Computed values

[HSE06] an O vacancy with added F near the interface of amorphous SiO2 on amorphous InGaZnO4 (model 2), 5.7 Å into the amorphous SiO2 from interface 1 (remark: one site in one model; not checked against measurements): binding energy (positive if bound) relative to a free F atom (charge +1 before and after) = 6.92 eV, binding energy (positive if bound) relative to a free F atom (charge 0 before and after) = 3.63 eV, binding energy (positive if bound) relative to a free F atom (Fermi level at the VBM of amorphous InGaZnO4) = 4.00 eV, binding energy (positive if bound) relative to a free F atom (Fermi level at mid-gap of amorphous InGaZnO4) = 5.31 eV, binding energy (positive if bound) relative to a free F atom (Fermi level at the CBM of amorphous InGaZnO4) = 4.67 eV